Simulation summary

Within LAK, HfTi2SiO8 [Imm2] is found to have a me* of 1.93 mₑ.